- V₃Ru₂ (P4/mmm, tetragonal), (110) in-plane biaxial strain of +1%: PBEsol (remark: doubtful) strain energy 3.270 meV per atom